{"formula": "bare Si(100), with buckled dimers (p(2×2))", "case": "one impact of a neutral 25 eV H atom, incident along the normal, on a line that passes 1.79 Å from Si at the top and 0.84 Å from Si 1.4 Å below the top, slab at 0 K, depths below the host's highest atom, negative above it", "xc": "r²SCAN molecular dynamics", "remark": "the pseudopotentials make the closest collision's repulsion too low; one trajectory, not a mean", "distance from the projectile to its nearest atom (at 5.6 fs) [Å]": 0.99, "distance from the projectile to its nearest atom (at 6.6 fs) [Å]": 1.35, "distance from the projectile to its nearest atom (at 19.1 fs) [Å]": 1.53, "distance from the projectile to its nearest atom (at 32.2 fs) [Å]": 1.30, "distance from the projectile to its nearest atom (at 35.6 fs) [Å]": 0.72, "distance from the projectile to its nearest atom (at 45.7 fs) [Å]": 1.09}